Computed values

Calculations on a single Co adatom on Rh(111) with a quarter monolayer of C with transition-state theory on RPBE with PBEsol's prefactor (remark: not checked against measurements; the added element's arrangement is assumed) yield a hop frequency per pathway in the easiest direction at 25 °C of 2.2e-12 s⁻¹, a hop frequency per pathway in the easiest direction at 100 °C of 1.9e-07 s⁻¹, a hop frequency per pathway in the easiest direction at 250 °C of 0.079 s⁻¹ and a hop frequency per pathway in the easiest direction at 400 °C of 100 s⁻¹.